Calculated properties

| compound | space group | case | method | remark | result |
|---|---|---|---|---|---|
| Zr₂PtCu | - | (110)-oriented film, ca. 9 Å thick, outermost copper exchanged for lithium | DFT (PBE) | - | calculated energy band gap 0.0 eV |
| Ni3Zn2Ga | P4/mmm | (110) surface, 7.9 Å film | MACE-MPA-0 (machine-learned potential) | - | surface energy 1.4 J m-2 |
| Si2N2O | Cmc21 | (110) surface, 14.2 Å film | HSE06@PBE | - | ionization energy 7.7 eV |
| InBPSb | P3m1 | (112̄0) surface plane, 7.9 Å thin film | PBE+D3 | doubtful: it includes the strain energy of another functional's geometry | surface energy 0.6 J m-2 |
| Li2GeO3 | Cmc21 | (110) surface, 9.5 Å film | RPBE | - | ionization energy 5.5 eV |
| Al₄N₃F₃ | C2 | (1 0 0) surface plane, 8.2 Å thin film | DFT (PBE) | - | surface energy 0.9 J m-2 |
| RbZn₄As₃ | P4/mmm | neutral As self-interstitial (Asᵢ), 32-atom cell, chemical potentials of the pure elements | DFT (r2SCAN) | - | defect formation energy 1.9 eV |
| MgZn₂Se₃ | Imm2 | (0 1 0) surface plane, 6.1 Å thin film | HSE06@PBE | - | ionization energy 6.8 eV |
| Sn2Pb6Se5Te3 | Pm | - | DFT (PBEsol) | - | formation energy -0.4 eV per atom |
| L12 NbZn₃ | Pm3̄m | - | DFT (PBE) | - | calculated energy band gap 0.0 eV |
| Cd2ZnTe3 | Cm | Sb substituting for Zn, 1 in 5 | DFT-LDA | - | calculated max. energy gap near EF 0.879 eV; calculated HOMO-LUMO energy gap ΔEHL 0.000 eV |
| TiSiO4 | P21 | (001) surface, 4.8 Å film | hybrid DFT (HSE06) | - | calculated minimum direct band gap 2.252 eV |